Computed values

stishovite (silica), (100) surface, 8.5 Å film; LDA; surface energy 1.74 J/m2; vs observed: SiO2 (phase not stated): mean surface energy 0.307 J/m² (silica)
NbW2Si6 (space group #12), (100) surface, 16.0 Å film; optB88-vdW (remark: doubtful: it includes the strain energy of another functional's geometry); surface energy 2.18 J/m2
TiAl2 (space group Cmmm), (010) surface, 12.1 Å film; EAM (force field); surface energy 1.09 J/m2
PtNiAl2 (space group #139), (100) surface, 6.2 Å film; PBEsol; surface energy 1.54 J/m2